## CaZnSO (Pmm2)
DFT (PBEsol) results
average volume per atom: 16.8 Å³ per atom